Simulation summary

compound; symmetry; system; theory; remark; formation energy per atom [eV per atom]
C4Hf2NbTa; Pmm2, No. 25; -; vdW-DF3-opt1; -; -0.90
Li3EuBi2S6; C2/m; -; PBEsol; -; -1.07
AgGaZr2; P4/mmm, No. 123; -; r2SCAN; -; -0.33
AgGe2La2Zn; P-6m2, No. 187; -; MACE-MPA-0 (machine-learned potential); -; -0.67
C2GeSnTi4; P-6m2, No. 187; -; BEEF-vdW; -; -0.76
Mo2NiSi2; P4/mbm; -; r2SCAN; -; -0.30
ordered Ba0.75Ca0.25; P4/mmm, No. 123; -; WC; -; 0.01
Al4AsS3; I4/mmm, No. 139; -; r2SCAN+rVV10; -; -0.62
AgCl6Cs2Ir; Fm-3m, No. 225; -; PBEsol; -; -1.15
Ge4SSeTe2; R3m; -; r2SCAN+rVV10+SOC; -; -0.10
AuTa; P4/mmm, No. 123; 3/3 superlattice; SCAN; -; -0.18
Cu2GeLa6Se14Si; P3, No. 143; -; PET-MAD-S 1.6 (machine-learned potential); -; -1.67
GaInYZr; P4mm, No. 99; -; SevenNet-l3i5 (machine-learned potential); -; -0.50
Cu2In3; P-3m1, No. 164; -; r2SCAN+SOC; -; 0.01
CsBaF3; R3c; -; r2SCAN; -; -3.59
BaMg2Si2; I4/mmm, No. 139; -; WC; doubtful: it includes the strain energy of another functional's geometry; -0.38